Computed values

Q: What does PET-OMat-S (machine-learned potential) give for TiSiC2 in Cm?
A: The volume is 11.9 Å³/atom.